{"formula": "monoclinic InTaO₄ (indium tantalate)", "sg": "#12", "xc": "DFT (r2SCAN)", "unit-cell parameter a [angstrom]": 13.25, "unit-cell edge length b [angstrom]": 3.889, "c-axis lattice parameter [angstrom]": 6.950, "crystal density [g/cm3]": 6.993, "average nearest-neighbor distance ⟨dNN⟩ [angstrom]": 1.945, "conventional unit cell angle β [degrees]": 107.4}
{"formula": "tetragonal WZn₂MgN₄", "sg": "#121", "xc": "DFT (r2SCAN)", "unit-cell parameter a [angstrom]": 4.701, "c-axis lattice parameter [angstrom]": 8.984, "crystal density [g/cm3]": 6.605, "average nearest-neighbor distance ⟨dNN⟩ [angstrom]": 1.942}
{"formula": "Sc2GaN3", "sg": "P-3m1", "case": "+0.5% biaxial strain in the (0001) plane", "xc": "DFT (r2SCAN)", "unit-cell parameter a [angstrom]": 3.159, "c-axis lattice parameter [angstrom]": 7.540, "crystal density [g/cm3]": 5.140, "average nearest-neighbor distance ⟨dNN⟩ [angstrom]": 2.203, "minimum first-shell distance around N [angstrom]": 2.172, "largest N–ligand distance in the first coordination shell [angstrom]": 2.246}
{"formula": "orthorhombic CuBa₂O₃", "sg": "#71", "case": "+0.75% biaxial strain in the (001) plane", "xc": "DFT (r2SCAN)", "unit-cell parameter a [angstrom]": 3.830, "unit-cell edge length b [angstrom]": 4.148, "c-axis lattice parameter [angstrom]": 12.98, "crystal density [g/cm3]": 6.223, "average nearest-neighbor distance ⟨dNN⟩ [angstrom]": 2.195, "minimum first-shell distance around O [angstrom]": 1.908}